We ran transition-state theory on HSE06-D3(BJ)//r2SCAN+rVV10 with a CCSD(T) cluster correction on the reaction O-SiCl3* + OH → O-SiCl2(OH)* + Cl (ligand's substitution by a radical; following O-H* + SiCl4 → O-SiCl3* + HCl; the grafted Si is bonded to one O of the surface) on α-cristobalite SiO2(101) with a single-silanol density of 4.9 nm⁻² (calculated in a cell of 1.63 square nanometers) (remark: not checked against measurements; a barrierless path may exist; a lower path may exist) and found that its base-10 logarithm of the forward reaction rate (s⁻¹ per vacant site) for the gaseous reactant at 1 Torr and 100 °C is -0.2, its base-10 logarithm of the forward reaction rate (s⁻¹ per vacant site) for the gaseous reactant at 1 Torr and 200 °C is 0.5, its base-10 logarithm of the forward reaction rate (s⁻¹ per vacant site) for the gaseous reactant at 1 Torr and 300 °C is 0.9 and its base-10 logarithm of the forward reaction rate (s⁻¹ per vacant site) for the gaseous reactant at 1 Torr and 400 °C is 1.2. We ran transition-state theory on rev-vdW-DF2//r2SCAN+rVV10 on the etch step Cl2(g) → Cl (on a further Ge) + Cl (on a further Ge), with the surface's Ge-Ge and Ge-Ge parted, and Ge-F formed (the first reaction of Cl2 near the Ge-Ge back bond of (*Ge)GeF3; once the site has reacted with 2 F2) on F-terminated Ge(111) with one F per top-layer Ge atom (simulation cell with a 1.25 nm² cross-section parallel to the surface) (remark: r2SCAN+rVV10 missed its lab check on barriers; an adsorbed atom starts beneath the surface; another bond may react more easily) and found that its log10 of the rate per vacant site in s⁻¹ for barrier crossing from the gas phase, 1 Torr and 25 °C is -6.4, its log10 of the rate per vacant site in s⁻¹ for barrier crossing from the gas phase, 1 Torr and 250 °C is -2.6, its log10 of the rate per vacant site in s⁻¹ for barrier crossing from the gas phase, 1 Torr and 600 °C is -0.5, its log10 of the first-order rate constant in s⁻¹ for reaction of the adsorbed reactant at 25 °C is 1.5 and its log10 of the first-order rate constant in s⁻¹ for reaction of the adsorbed reactant at 250 °C is 6.2.